Crystal & Case & Theory & Remark & Result \\
\hline
adsorption system of XeF2 on hydroxylated ZrO2(-111) (monoclinic phase), 4.5 bridging OH nm^-2 & coverage 0.75 per nm², intact & rev-vdW-DF2//r2SCAN+rVV10 & not checked against measurements; at best metastable, as a reacted form is lower in r2SCAN+rVV10 & E_slab+ads − E_slab − E_ads,free -0.63 eV \\
S substituting for Si at the coincidence interface of Pnma NiSi(010) with Ta-terminated WC-type TaN(0001) & one solute atom per 1.42 nm², matched at 5:19 surface cells, rotated by 7.4°, TaN strained by 3.5% and -3% & GGA-PBEsol & the same calculation in r2SCAN missed its lab check; an idealized interface, with no sites tried inside the TaN; the fracture surfaces are metastable; the conductor would break within itself first & effect of solute on work of separation, per solute atom, Rice-Wang (positive = cohesion-enhancing, negative = embrittling), TaN-side fracture surface carrying the solute -2.33 eV \\